Computed values

O vacancy close to the o-HfO₂(100)/a-SiO₂ heterointerface, 0.4 Å into the orthorhombic HfO2 from interface 2, at a site bonded to 2 Hf / HSE06 (remark: one site in one model; a metastable level; this method missed its lab check; includes rebonding) / unrelaxed +2 → +1 transition level above the valence band of orthorhombic HfO₂: 5.86 eV / E(q = +1, geometry of q = +2) − E(q = +1, relaxed geometry): 1.16 eV / unrelaxed +1 → +2 transition level above the valence band of orthorhombic HfO₂: 2.51 eV / E(q = +2, geometry of q = +1) − E(q = +2, relaxed geometry): 2.19 eV / ΔQ between the relaxed geometries of charge states +2 and +1: 15.2 amu^½ Å